Calculated properties

The band of the O-H stretch of OH bonded to Si (2 modes per cell) at the reacting site before the step O-H* + SiH3(NiPr2) → O-SiH3* + HNiPr2 on OH-terminated amorphous SiO2 (4.1 OH nm⁻²) (1.5 nm² cell) was studied in rev-vdW-DF2 (remark: such values missed their lab check in r2SCAN+rVV10; one small patch, and a learned potential made the glass), where its intensity-weighted centroid of the harmonic frequencies equals 3717 cm-1.
The band of the Si-H stretch of SiH bonded to Ge and two Si (one mode per cell) at the reacting site after the step H* + H* → H2(g) (at two bonded surface atoms (Si-H and Ge-H)) on H-covered Si(110) surface (1.3 nm² cell) was studied in r²SCAN+rVV10 (remark: the product may have lower forms), where its harmonic normal-mode frequency equals 2131 cm-1, its anharmonic frequency (Morse estimate) equals 2050 cm-1 and its harmonic wavenumber ν̃ of the deuterated analogue (D instead of H) equals 1532 cm-1.
Within r²SCAN+rVV10, the band of the bend of NH bonded to C and Hf (mixed with the skeletal bend at OH bonded to two Hf; the lower in wavenumber of 2 such; one mode per cell) at the reacting site after the step OH* + aniline → NHPh* + H2O on hydroxylated monoclinic HfO2(-111) with terminal and bridging OH densities of 2.3 and 2.3 nm⁻² respectively (1.3 nm² cell) (remark: such values missed their lab check in r2SCAN+rVV10; the product may have lower forms; less sure, as it couples to atoms that were held) is found to have a harmonic normal-mode frequency of 456 cm-1.